Relaxed structures from a DFT study of the recoil ejection of Al(NH2) from the surface of AlN(10-10), with one NH2 on each top Al and one H on each top N

They can include metastable forms, forms that only their symmetry keeps from distorting, and reference structures, such as a clean host or a free molecule. Many lattices were held, and may come from another functional. Learned potentials proposed many of the starting structures, and made any amorphous part.

A slab (48 Al, 36 H and 60 N atoms), relaxed in r2SCAN with the first 72 atoms held:
144
Lattice="10.556 0 0 -4.6853 8.7729 0 0 0 28" pbc="T T F"
H 1.182 0.505 2
H 3.92 1.971 2
H 6.657 3.428 2
H -1.161 4.895 2
H 1.577 6.352 2
H 4.315 7.818 2
H 2.739 0.37 2.476
H 5.476 1.83 2.475
H 8.215 3.294 2.476
H 0.396 4.754 2.476
H 3.135 6.218 2.476
H 5.872 7.679 2.476
N 1.778 0.233 2.77
N 4.515 1.695 2.77
N 7.253 3.156 2.77
N -0.566 4.62 2.77
N 2.173 6.081 2.771
N 4.91 7.544 2.77
H 8.093 1.277 3.665
H 0.274 2.738 3.665
H 3.012 4.201 3.665
H 5.75 5.662 3.665
H -2.068 7.125 3.665
H 0.67 8.586 3.665
Al 1.391 0.721 4.49
Al 4.128 2.183 4.49
Al 6.866 3.645 4.49
Al -0.952 5.107 4.49
Al 1.786 6.569 4.49
Al 4.524 8.031 4.49
N 8.298 0.921 4.607
N 0.48 2.384 4.607
N 3.218 3.846 4.607
N 5.955 5.308 4.607
N -1.863 6.77 4.607
N 0.875 8.232 4.607
N 3.023 0.95 5.423
N 5.761 2.412 5.423
N -2.057 3.875 5.423
N 0.681 5.337 5.423
N 3.419 6.799 5.423
N -4.4 8.261 5.423
Al 6.633 0.752 5.457
Al 9.371 2.214 5.457
Al 1.553 3.676 5.457
Al 4.29 5.138 5.457
Al 7.028 6.6 5.457
Al -0.79 8.062 5.457
Al 0.003 0.001 7.213
N 6.924 0.212 7.232
Al 2.741 1.463 7.213
N -0.894 1.674 7.232
Al 5.479 2.925 7.213
N 1.844 3.136 7.232
Al -2.339 4.387 7.213
N 4.581 4.598 7.232
Al 0.398 5.849 7.213
N -3.237 6.06 7.232
Al 3.136 7.311 7.213
N -0.499 7.523 7.232
Al 5.278 0.001 8.131
N 1.648 0.213 8.116
Al 8.016 1.463 8.131
N 4.386 1.676 8.116
Al 0.198 2.925 8.131
N 7.124 3.138 8.116
Al 2.936 4.387 8.131
N -0.695 4.6 8.116
Al 5.673 5.849 8.131
N 2.043 6.062 8.116
Al -2.145 7.311 8.131
N 4.781 7.524 8.116
Al 1.369 0.731 9.906
N 8.295 0.944 9.92
Al 4.107 2.193 9.906
N 0.477 2.406 9.92
Al 6.845 3.656 9.906
N 3.215 3.868 9.92
Al -0.974 5.118 9.906
N 5.952 5.331 9.92
Al 1.764 6.58 9.906
N -1.866 6.793 9.92
Al 4.502 8.042 9.906
N 0.872 8.255 9.92
Al 6.65 0.732 10.823
N 3.015 0.942 10.805
Al -1.168 2.194 10.822
N 5.753 2.405 10.805
Al 1.569 3.656 10.823
N -2.066 3.867 10.805
Al 4.307 5.118 10.823
N 0.672 5.329 10.805
Al -3.511 6.58 10.823
N 3.41 6.791 10.805
Al -0.773 8.042 10.823
N -4.408 8.253 10.805
Al 10.542 0.021 12.579
N 6.931 0.219 12.612
Al 2.723 1.482 12.579
N -0.887 1.681 12.613
Al 5.461 2.944 12.579
N 1.851 3.143 12.613
Al 8.199 4.407 12.579
N 4.589 4.605 12.613
Al 0.381 5.869 12.58
N -3.229 6.067 12.613
Al 3.119 7.331 12.58
N -0.492 7.529 12.613
N 1.652 0.189 13.427
N 4.389 1.651 13.427
N 7.127 3.114 13.428
N -0.691 4.576 13.427
N 2.047 6.038 13.428
N 4.784 7.501 13.428
Al 8.036 1.452 13.543
Al 0.217 2.914 13.544
Al 2.956 4.375 13.544
Al 5.693 5.839 13.543
Al -2.125 7.301 13.544
Al 0.613 8.763 13.544
H 1.444 0.546 14.373
H 4.181 2.009 14.373
H 6.92 3.47 14.374
H -0.899 4.937 14.372
H 1.839 6.394 14.374
H 4.576 7.859 14.373
N 8.419 0.963 15.264
N 0.601 2.422 15.264
N 3.341 3.881 15.264
N 6.076 5.351 15.265
N -1.74 6.811 15.264
N 0.998 8.274 15.265
H 9.385 1.101 15.559
H 1.565 2.56 15.563
H 4.306 4.025 15.56
H 7.042 5.485 15.559
H -0.776 6.956 15.562
H 1.962 8.412 15.564
H 7.824 1.242 16.037
H 0.001 2.696 16.036
H 2.743 4.157 16.037
H 5.482 5.633 16.038
H -2.341 7.077 16.038
H 0.398 8.549 16.036
